1. AlOS3W (space group P-1, triclinic): DFT (LDA) (remark: doubtful: it includes the strain energy of another functional's geometry) energy of mixing from WAlO4 and WAlS4 in the P21/c structure 204.3 meV/atom